Simulation summary

| crystal | space group | method | result |
|---|---|---|---|
| CsAcMnTe3 | P2_1/m, no. 11 | r2SCAN+rVV10 | electron effective mass m* 1.40 mₑ |
| Y6SnP2Se3 | C2/m | r²SCAN | reflectance at 450 nm 27 %; reflectance at 550 nm 28 %; reflectance at 633 nm 30 %; reflectance at 650 nm 31 % |
| Cu3Sn | P6_3/mmc, no. 194 | r²SCAN | nearest-neighbour Cu–Cu distance 2.57 Å; first-neighbor distance r(Cu–Sn) 2.73 Å |
| ScPdAuSn | F-43m, no. 216 | r²SCAN | Sc 3d projected DOS at the Fermi level (states/eV per Sc atom) 0.66; Pd 4d projected DOS at the Fermi level (states/eV per Pd atom) 0.18; Au 5d projected DOS at the Fermi level (states/eV per Au atom) 0.088; Sn 5s projected DOS at the Fermi level (states/eV per Sn atom) 0.036; Sn 5p projected DOS at the Fermi level (states/eV per Sn atom) 0.30 |